Calculated properties

WC gives a germanium substitutional on silicon (site 4 of 4) in IrPt2PdSi4 (space group Pm) (25% Ge) a DOS within ~0.4 eV of EF of 0.250 states/eV per atom.

r²SCAN predicts that Cl substituting for O (site 1 of 2) in Mn2FeMoO6 (space group R3) (1 in 24) (remark: doubtful: the cells may differ in a second way, such as a distortion that only some of them made, so their differences needn't come from the stated change) has a net spin magnetic moment per cell of 43 μB.

rev-vdW-DF2 predicts that Li4SrBi2 (space group R-3m) (remark: doubtful: it includes the strain energy of another functional's geometry) has an E_f of -0.68 eV atom⁻¹.

r²SCAN predicts that a neutral Au vacancy (next to 3 P) in Sr2Au2PAs (space group P-6m2) (24-atom cell, from the pure elements) has a formation enthalpy of 0.86 eV.

HISS predicts that TiTa2Nb2 (100) (space group C2/m) (6.7 Å film) has a DOS within ~0.2 eV of EF of 0.952 states/eV per atom.

LDA gives RbCdIrCl6 (space group P312) an average electron effective mass of 3.32 m_e.

optB88-vdW gives NiTe (11-20) (space group R3m) (15.5 Å film) a WF of 4.67 eV.

SOGGA gives an antimony substitutional on arsenic in Cu3AsS2Se2 (space group Fmm2) (1 in 4) a DOS within ~0.4 eV of EF of 0.334 states/eV per atom.

mBJ gives Se substituting for As in Al4PAsSb2 (space group Pmm2) (1 in 4) a calculated max. energy gap near EF of 1.216 eV and a calculated energy gap between occupied and unoccupied states of 0.000 eV.

vdW-DF2 gives Hf2VPt (space group P4/mmm) (remark: doubtful: it includes the strain energy of another functional's geometry) an E_f of -0.48 eV atom⁻¹.

r2SCAN+D3(BJ) gives a neutral iridium-on-hafnium antisite defect in HfIr3B4 (space group P6_3/m) (32-atom cell) a DOS within ~0.4 eV of EF of 0.240 states/eV per atom.

PBEsol predicts that ordered Zn0.125Cd0.875Se0.125Te0.875 (space group Pmm2) has an average electron effective mass of 0.05 m_e.

HSE06 predicts that neutral nitrogen at an interstitial site in AgIn2 (space group Fm-3m) (24-atom cell, In-rich) (remark: doubtful: it includes the strain energy of another functional's geometry) has a formation enthalpy of 3.02 eV.

HSE06 predicts that La3MnGaS7 (space group P6_3) (remark: not the ground state) has a bulk elastic modulus of 56 GPa.

r2SCAN+SOC gives Ta2Nb2Ru (space group I4/mmm) a DOS within ~0.4 eV of EF of 0.613 states/eV per atom.

r²SCAN predicts that ordered Mg0.4Cd0.6S0.6Te0.4 (11-20) (space group R3m) (6.4 Å film) has a calculated bandgap energy of 2.21 eV.

HSE06 gives Ga substituting for Be (next to 4 Te) in Be2Hg2STe3 (space group Pmm2) (1 in 8) a calculated max. energy gap near EF of 0.623 eV and a calculated energy gap between occupied and unoccupied states of 0.000 eV.

r²SCAN predicts that Cs3Bi3S3Te2Se (space group Cm) has an average electron effective mass of 0.21 m_e.

PBEsol gives a neutral copper vacancy in Mg2IrCuO6 (space group R3) (40-atom cell, from the pure elements) a formation enthalpy of 2.60 eV.

HSE06 gives Cs3SbTe3 (space group R3m) an atomic volume of 49.3 Å³/atom.

PBEsol gives CrMoCN (11-20) (space group P-3m1) (6.9 Å film) a surface energy of 3.30 J m⁻².

HISS gives a (110)-oriented film of SrTiF6 (about 9 Å thick (on the ordered crystal's own axes), with Cl for the outermost F) a calculated bandgap energy of 2.41 eV.

PET-OMat-S (machine-learned potential) gives NiSi (space group P4/mmm) an E_f of -0.29 eV atom⁻¹. In experiments on NiSi (Pnma), the formation enthalpy is -89.6 kJ/mol (298 K).

PBEsol gives Co2Cu5 (11-20) (space group R-3m) (5.0 Å film) a net magnetic moment μ of 0.50 Bohr magnetons per atom.

PBEsol predicts that a thallium substitutional on tin in a sheet of SnPS3 (16.7% Tl) has a WF of 5.57 eV.

SevenNet-0 (machine-learned potential) predicts that a neutral lithium vacancy in LiSrP (space group P4/nmm) (24-atom cell, from the pure elements) has a formation enthalpy of 1.34 eV.

r²SCAN predicts that a lanthanum substitutional on barium (site 2 of 2) in hexagonal BaFeO3 (1 in 6) has a DOS within ~0.4 eV of EF of 0.261 states/eV per atom, a spin polarization ratio near the Fermi energy of -93.20 %, a net spin magnetic moment per cell of 19 μB and a maximum spin magnetic moment on a single atom of 3.774 μB.

PET-OMAD-S (machine-learned potential) gives Hf substituting for Y (14-fold site) in Y6PtIn2 (space group P-62m) (1 in 18) a substitution energy of 0.38 eV.

r²SCAN gives Rb2PtTe2 (space group Immm) an E_f of -0.97 eV atom⁻¹.

PBEsol gives ordered Mg0.4Cd0.2Zn0.4Se (space group Imm2) a calculated max. energy gap near EF of 1.331 eV and a calculated energy gap between occupied and unoccupied states of 1.331 eV.

vdW-DF-cx gives PdNi2Al3 (110) (space group P4/mmm) (10.3 Å film) a DOS within ~0.2 eV of EF of 0.441 states/eV per atom.

LDA gives a boron substitutional on germanium (site 2 of 4) in SnGe5 (space group C222_1) (1 in 20) a DOS within ~0.4 eV of EF of 0.157 states/eV per atom.